{"formula": "YbClF", "sg": "P4/nmm", "xc": "r²SCAN", "electronic contribution to the dielectric constant": 3.84, "ε0 − ε∞": 5.64, "n": 1.96, "optical anisotropy Δn": 0.137, "normal-incidence reflectivity from ε∞": 0.105, "electronic part of the polarisability (αel) [Å³ per formula unit]": 5.98}
{"formula": "BaSrMgAs2", "sg": "Cmc21", "xc": "r²SCAN+rVV10", "√⟨u_a²⟩ of Mg at 298 K [Å]": 0.094, "u_rms(Mg) along b at 298 K [Å]": 0.103, "u_rms of Mg along c at 298 K [Å]": 0.117, "√⟨u_a²⟩ of As at 298 K [Å]": 0.088, "u_rms(As) along b at 298 K [Å]": 0.098, "u_rms of As along c at 298 K [Å]": 0.109}
{"formula": "Cs3Mg2Cl7", "sg": "I4/mmm", "case": "hole-type charge carriers", "xc": "HSE06+SOC", "remark": "The holes are so heavy that they may hop rather than move in bands, which the calculation assumes", "Seebeck coefficient (1e+18 cm⁻³ doping, 900 K) [μV K⁻¹]": 851, "Seebeck coefficient (1e+19 cm⁻³ doping, 900 K) [μV K⁻¹]": 652, "Seebeck coefficient (1e+20 cm⁻³ doping, 900 K) [μV K⁻¹]": 454, "Seebeck coefficient (1e+21 cm⁻³ doping, 900 K) [μV K⁻¹]": 255}
{"formula": "Rb2MgTe2", "sg": "Ibam", "xc": "r²SCAN+rVV10", "remark": "without LO-TO splitting", "top zone-centre optical mode [cm⁻¹]": 287}